Computed values

Crystal & System & Functional & Remark & Bond length S-H [Å] & Bond length S-In (to the surface) [Å] & Height above the adsorbate-free surface's top heavy atom [Å] \\
\hline
clean InP(110) & S atom (in SH; bonded to H, and to In of the surface) of the adsorbed product of the step H2S → SH* + H* (H2S dissociates at a bond to H), surface coverage 0.68 nm⁻² & r2SCAN+rVV10 & the product may have lower forms & 1.35 & 2.43 & 1.9 \\